At the PET-OMat-S (machine-learned potential) level, tetragonal Co₃Ti₅ (P4/mmm, tetragonal) (remark: without LO-TO splitting) shows a highest-frequency Γ mode without LO–TO splitting of 318 cm^-1.
At the DFT-r2SCAN level, tetragonal AgGaTe₂ (P4̄m2, tetragonal) shows a theoretical density of 5.857 g cm⁻³, an average nearest-neighbor distance ⟨dNN⟩ of 2.690 Å, a lattice parameter a of 4.332 Å, a unit-cell parameter c of 6.537 Å and an average distance from the Te site to its 4 nearest neighbors of 2.714 Å. When AgGaTe2 (chalcopyrite, I-42d) is measured, the density is 6.05 g/cm³ (X-ray).
At the DFT-r2SCAN level, orthorhombic B₄TaV (Pmma, orthorhombic) shows an average volume per atom of 8.5 Å^3/atom.
At the DFT-HSE06 level, monoclinic Ge₃Mg₂ (C2/m, monoclinic) shows a computed band gap Eg of 0.00 eV.
At the DFT-HSE06 level, hexagonal NiPW (P6̄2m, hexagonal) (-3.6% uniaxial strain along [0001], other dimensions held) shows a computed band gap Eg of 0.00 eV.
According to PET-OMat-S (machine-learned potential), hexagonal Au₂U (P6/mmm, hexagonal) (remark: not the ground state) has a formation enthalpy of -0.32 eV atom⁻¹.
At the DFT-r2SCAN level, tetragonal Al₃Ru₄W (I4/mmm, tetragonal) shows an electronic density of states near the Fermi level (within about 0.2 eV) of 0.298 states/eV per atom.
According to DFT-HSE06, tetragonal Sr₄Zn (I4/mmm, tetragonal) (+2.4% biaxial strain in the (100) plane) has an electronic density of states near the Fermi level (within about 0.2 eV) of 1.052 states/eV per atom, an energy relative to the unstrained structure of 5.499 meV/atom and a mean in-plane normal stress in the tension-positive convention of 0.738 GPa.
According to PET-OMat-S (machine-learned potential), monoclinic AgNi₃Sn₃ (Cm, monoclinic) has a bulk modulus B0 of 99 GPa.
According to HISS, GeZr2C2Sn (I-4m2) has an electronic density of states near the Fermi level (within about 0.2 eV) of 0.284 states/eV per atom.
At the DFT-HSE06 level, tetragonal GeO₈Zr₃ (I4̄2m, tetragonal) (+0.8% uniaxial strain along [001]) shows a computed Eg^dir of 6.000 eV, an energy relative to the unstrained structure of 0.555 meV/atom and an axial stress under uniaxial loading (tensile positive) of 2.306 GPa.
At the DFT-PBEsol level, PdAuAg2Sn6 (P2) (+1.6% uniaxial strain along [100]) shows an average volume per atom of 22.8 Å^3/atom.
According to PET-OMat-S+D3(BJ) (machine-learned potential), monoclinic C₆H₃Cl₂NO₂ (P2₁/m, monoclinic) (at 4 GPa) has a lowest optical-branch frequency at the BZ center (negative for an imaginary mode) of 44.06 cm^-1.
According to DFT-PBEsol, trigonal AlFeH₆Na (P312, trigonal) (+0.75% biaxial strain in the (0001) plane) has a CBM effective mass of 1.06 m0.
According to DFT-HSE06, rhombohedral Al₄As₄InSb (R3m, rhombohedral) (+1% biaxial strain in the (0001) plane) has an out-of-plane strain normal to (0001) of -0.503 %.
At the DFT-HSE06 level, orthorhombic AgCu₂Ti (Pmm2, orthorhombic) (on the lattice of CoAgCu2) shows a computed band gap Eg of 0.00 eV.